First-principles data

Calculations on Cr migration by the vacancy mechanism in ZrB2 (P6/mmm) (on Zr's site, paired with a vacancy of Zr) with RPBE on r2SCAN geometries yield a magnetic moment of Cr in the lowest-energy state of 1.70 Bohr magnetons.